Simulation summary

- C$_2$N$_2$TaTi$_3$ (11-20) surface in R-3m, 7.6-Å-thick slab: r2SCAN+SOC (remark: doubtful: it includes the strain energy of another functional's geometry) E$_{surf}$ 3.30 J/m²
- K$_2$O$_5$S$_2$ (010) surface in P2$_1$/m, 12.3-Å-thick slab: PBEsol E$_{surf}$ 0.26 J/m²
- YTi2Rh3 in P4/mmm, (101) surface, 8.8 Å film: LDA (remark: doubtful: it includes the strain energy of another functional's geometry) E$_{surf}$ 2.24 J/m²
- O$_3$SiZn (11-20) surface in R3m, 11.0-Å-thick slab: PBEsol E$_{surf}$ 0.00 J/m²
- CaY2Ag6 in P6/mmm, (10-10) surface, 7.0 Å film: PBEsol E$_{surf}$ 1.16 J/m²
- GaV2C MAX phase, (11-20) surface, 4.4 Å thin film: r2SCAN+SOC (remark: doubtful: it includes the strain energy of another functional's geometry) E$_{surf}$ 2.55 J/m²
- BaO$_3$Ti (001) surface in C2/m, 18.1-Å-thick slab: GAM (remark: doubtful: it includes the strain energy of another functional's geometry) E$_{surf}$ 0.61 J/m²
- MnIr3 in P-6m2, (11-20) surface, 4.0 Å film: LDA (remark: doubtful: it includes the strain energy of another functional's geometry) E$_{surf}$ 3.97 J/m²
- C$_4$HfMoNb$_2$ (010) surface in C2/m, 7.9-Å-thick slab: AM05 (remark: doubtful: it includes the strain energy of another functional's geometry) E$_{surf}$ 3.29 J/m²
- CuInSn in R-3m, (11-20) surface, 6.7 Å film: r2SCAN E$_{surf}$ 0.68 J/m²
- TaRu3 in P63/mmc, (0001) surface, 8.7 Å film: r2SCAN E$_{surf}$ 2.35 J/m²
- InPd$_4$Sb$_3$ (010) surface in Imm2, 11.2-Å-thick slab: PBEsol E$_{surf}$ 1.24 J/m²
- Ir$_2$NbSb$_2$Y (010) surface in Pmn2$_1$, 9.0-Å-thick slab: PBEsol E$_{surf}$ 1.44 J/m²
- Ga$_6$Ti$_5$V (001) surface in Immm, 5.8-Å-thick slab: PET-OMat-S (machine-learned potential) E$_{surf}$ 1.34 J/m²
- Ge$_2$La$_3$Pt$_4$ (010) surface in C2/m, 8.6-Å-thick slab: PBEsol E$_{surf}$ 1.28 J/m²
- AlInTe$_3$ (010) surface in Cc, 19.3-Å-thick slab: PBEsol E$_{surf}$ 0.36 J/m²
- PtSi$_2$Zr$_2$ (100) surface in Immm, 5.7-Å-thick slab: HSE06 (remark: doubtful: it includes the strain energy of another functional's geometry) E$_{surf}$ 2.34 J/m²
- AuPb$_3$ (100) surface in I-42m, 9.0-Å-thick slab: PET-OMAD-S (machine-learned potential) E$_{surf}$ 0.52 J/m²
- CoNi$_2$Si$_5$V (010) surface in Imm2, 5.7-Å-thick slab: r2SCAN E$_{surf}$ 1.95 J/m²
- Cd5S2SeTe2 in Cm, (010) surface, 6.5 Å film: PBEsol E$_{surf}$ 0.34 J/m²
- CdHgTe$_5$Zn$_3$ (11-20) surface in R3m, 8.8-Å-thick slab: HSE06 E$_{surf}$ 0.20 J/m²
- Mn4RhCo3 in I4/mmm, (100) surface, 4.0 Å film: r2SCAN E$_{surf}$ 2.14 J/m²
- AgMgPtZr (110) surface in F-43m, 7.0-Å-thick slab: mBEEF (remark: doubtful: it includes the strain energy of another functional's geometry) E$_{surf}$ 1.28 J/m²
- OPoSr$_2$ (001) surface in P4/nmm, 9.5-Å-thick slab: PBEsol E$_{surf}$ 0.26 J/m²
- Ti3Nb2 in I4/mmm, (001) surface, 14.5 Å film: HSE06 (remark: doubtful: it includes the strain energy of another functional's geometry) E$_{surf}$ 1.77 J/m²
- CuRh$_3$Ti$_2$ (10-10) surface in P-3m1, 3.7-Å-thick slab: r2SCAN E$_{surf}$ 2.41 J/m²
- BaMgO$_2$ (010) surface in Pnma, 6.9-Å-thick slab: LDA (remark: doubtful: it includes the strain energy of another functional's geometry) E$_{surf}$ 1.11 J/m²
- AgIn$_4$ (110) surface in I4/mmm, 9.3-Å-thick slab: MACE-MPA-0 (machine-learned potential) E$_{surf}$ 0.40 J/m²
- AlMg$_2$Pd$_4$Y (11-20) surface in R-3m, 11.3-Å-thick slab: vdW-DF2 (remark: doubtful: it includes the strain energy of another functional's geometry) E$_{surf}$ 0.81 J/m²
- AuCs$_2$H$_5$ (100) surface in I4mm, 9.3-Å-thick slab: HSE06 E$_{surf}$ 0.14 J/m²
- Ge$_2$La$_2$Sc (100) surface in P4/mbm, 11.2-Å-thick slab: LDA (remark: doubtful: it includes the strain energy of another functional's geometry) E$_{surf}$ 1.41 J/m²
- HfMoN$_2$ (100) surface in Pnma, 5.4-Å-thick slab: PET-OMat-S (machine-learned potential) E$_{surf}$ 2.59 J/m²